Calculated properties

r2SCAN run on FeSi2 (P4/mmm), Sb substituting for Fe, 1 in 8 finished: density of electronic states g(E) within roughly 0.4 eV on either side of the Fermi level = 0.223 states/eV per atom, spin polarization P close to the Fermi level = 31.92 %, total magnetic moment per cell = 5.903 μ_B, maximum spin magnetic moment on a single atom = 0.995 μ_B